Computed values

Calculations on C17H17N3O (P2_1) with HSE06 yield a calculated band gap of 4.5 eV.
Calculations on Ba2FLa3O12Si3 (P6_3/m) with r²SCAN yield a silicon 3p occupation number per atom of 0.9, a barycentre of the filled part of the Si 3p band referenced to the valence band edge Ev of -3.38 eV, an oxygen 2p occupation number per atom of 5.1, a barycentre of the filled part of the O 2p band referenced to the valence band edge Ev of -1.83 eV, a fluorine 2p occupation number per atom of 5.5 and a barycentre of the filled part of the F 2p band referenced to the valence band edge Ev of -3.76 eV.
With r²SCAN, we obtain for Gd2W3O12 (C2/c) a net magnetic moment μ of 0.8 μB per atom.
With r²SCAN, we obtain for PdPtY2 (Pmn2_1) a width of the photon-energy range with hyperbolic dispersion of 0.00 eV and a mean ε2 over 800–2500 nm (interband only, no Drude term) of 34.
With r²SCAN, we obtain for ZrRh2In2 (P-3m1) a shear elastic modulus of 46.2 GPa, a Young's modulus E of 125 GPa, a Poisson ratio of 0.35, a crystallographic density Dx of 8.98 g/cc, a bulk modulus B of 137 GPa and a universal anisotropic index of 0.09.
With r²SCAN, we obtain for Co3Rh5 (Cmmm) a volume per atom of 13 Å3/atom.
Calculations on Ho2NiSn6 (Cmmm) with r²SCAN (remark: 4f levels left out) yield a calculated band gap including spin-orbit coupling of 0.00 eV.
With r²SCAN+rVV10 shifted to the HSE06 gap, we obtain for C20H32CdN4O6S2 (P-1) a RI (long-wavelength limit) of 1.73, an ion-clamped dielectric constant of 2.98, a 589 nm refractive index of 1.77, a birefringence Δn at long wavelengths of 0.255, an optical birefringence at 589 nm of 0.311 and an Abbe number Vd of 24.
Calculations on C14H20CuN4O12Zn (P-1) with r²SCAN+rVV10 yield an electron density-of-states effective mass of 9.3 m0, an effective DOS Nc (T = 300 K) of 7.1e+20 per cm³, a gap to the next-higher conduction band in the same spin channel of 0.00 eV, an energy distance to the bottom of the conduction band of opposite spin of 0.00 eV, a valence band DOS mass of 14 m0 and a valence band effective density of states Nv at 300 K of 1.3e+21 per cm³.
With r²SCAN, we obtain for Ca2Rh5SnB2 (P4/mbm) a volume per atom of 15 Å3/atom.
With r²SCAN, we obtain for BIrRh (Fdd2) a density of states at the Fermi level of 0.89 per eV per atom.
With r²SCAN+U+rVV10, we obtain for PbMnGe2Cl8 (P-1) an electron effective mass along a direction 6° from [1−11] of 1.1 m0, an electron effective mass along a direction 9° from [110] of 1.6 m0 and an electron effective mass along a direction 12° from [1−1−1] of 5.2 m0.